Calculated properties

## gas-phase ligand exchange MoO2(acac)2 + Zn(C2H5)2 → MoO2(C2H5)(acac) + Zn(C2H5)(acac), acac: acetylacetonate
ωB97X-D3(BJ) results
length of the newly formed Mo–C bond in the first product: 2.13 angstrom
Mayer bond order (MBO) of the newly formed Mo–C bond in the first product: 1.04
first product's Hirshfeld charge on molybdenum: 0.90 e
new Zn–O bond length in the second product: 1.95 angstrom
Mayer bond order of the new Zn-O bond in the second product: 1.01
charge on the zinc centre in the second product by Hirshfeld partitioning: 0.51 e